DFT results

formula & space group & system & theory & result \\
\hline
cubic Hg$_{27}$AsS$_{26}$ & No. 216 & - & HSEsol & volume 25 Å³ per atom \\
Y4PbS2 & Cmcm & (131) surface & r2SCAN meta-GGA & surface energy 0.9 J/m² \\
triclinic WTe$_3$O$_{12}$ & No. 2 & - & HSE06 hybrid DFT & net magnetic moment 0.0 μB per atom \\
LiCu2As2 & C2/m & (11-2) surface & r2SCAN meta-GGA & work function 4.7 eV \\
ilmenite-type manganese metastannate & No. 148 & - & r2SCAN meta-GGA & net magnetic moment 0.0 μB per atom \\
AgZn2InPo4 & I-42m & (110) surface & r2SCAN+rVV10 & surface energy 0.3 J/m² \\
G-phase Ni$_{16}$Hf$_6$Si$_7$ & - & (110) face, spin-restricted & r2SCAN meta-GGA & surface energy 2.4 J/m² \\
tetragonal dilithium cyanamide & No. 139 & - & HSE06 hybrid DFT & calculated least direct gap 4.92 eV \\
Li24CoNb7O32 & Cm & - & r2SCAN meta-GGA & volume 9 Å³ per atom \\
monoclinic Ga$_{13}$Co$_4$ & No. 12 & - & r2SCAN meta-GGA & shear modulus 43 GPa; Young's modulus 114 GPa \\
monoclinic InMg$_2$AgS$_4$ & No. 8 & - & r2SCAN meta-GGA & volume 24 Å³ per atom \\
Mg2Cd3Se5 & I-4m2 & (1110) surface & r2SCAN meta-GGA & adsorption energy of whole H2 in r2SCAN -0.12 eV \\